DFT results

1. wurtzite AlN with Zn on 8.33% of the cation sites and Ti on 8.33% of the cation sites, stress-free, one quasi-random Al40Zn4Ti4N48 cell, single domain: LDA (remark: not checked against measurements) 33 component of the piezoelectric stress tensor e 1.92 C m⁻², 31 component of the piezoelectric stress tensor e -0.66 C m⁻², 15 component of the piezoelectric stress tensor e -0.31 C m⁻², e31,f piezoelectric coefficient of a substrate-clamped film -1.40 C m⁻²